First-principles data

Q: What does rev-vdW-DF2 give for 2H-carborundum (wurtzite input cell)?
A: The E − E(P3m1) is -822.0 meV per atom.

Q: What does LDA give for tetragonal ordered ZnS0.5Se0.5 in P-4m2, no. 115 (remark: doubtful: it includes the strain energy of another functional's geometry)?
A: The E − E(P3m1) is -6.44 meV per atom.

Q: What does WC give for hexagonal ordered Si0.5Ge0.5 in P63/mmc, no. 194 (remark: doubtful: it includes the strain energy of another functional's geometry)?
A: The E − E(P3m1) is 267.5 meV per atom.

Task: estimate the PET-OMat-S (machine-learned potential) result for cubic zinc monosulfide.
Answer: E − E(P3m1) -0.40 meV per atom